DFT results

compound  space group  method  result
Bi10Ca11  #139  r²SCAN+rVV10  mean atomic volume 31.4 Å³ per atom
PtSrP  #187  r²SCAN  ε2^inter(3 eV) 3.3; ε2^inter(5 eV) 6.6
Pd4TiHf2As4  #6  r²SCAN  Hf 5d partial density of states at the Fermi level per eV per Hf atom 0.22; Ti 3d partial density of states at the Fermi level per eV per Ti atom 0.30; Pd 4d partial density of states at the Fermi level per eV per Pd atom 0.062; As 4s partial density of states at the Fermi level per eV per As atom 0.004; As 4p partial density of states at the Fermi level per eV per As atom 0.051
MgCuYTe3  #11  r²SCAN+rVV10  first-neighbor distance r(Cu–Cu) 2.56 Å; shortest Cu–Te distance 2.63 Å; shortest Mg–Te distance 2.92 Å; shortest Y–Te distance 3.07 Å
NpLi7S6  #146  r²SCAN  Np spin moment magnitude (with SOC) 2.11 μ_B; net μ_spin (SOC) 1.87 μB per formula unit
ZnNi4Zr  #216  r²SCAN  ε2^inter(3 eV) 17; ε2^inter(5 eV) 10
CeFeSi-type TiGdGe  -  r²SCAN  shortest Ti–Ge distance 2.73 Å; shortest Gd–Ge distance 3.01 Å
CdRb6F8  #225  HSE  calculated band gap 6.47 eV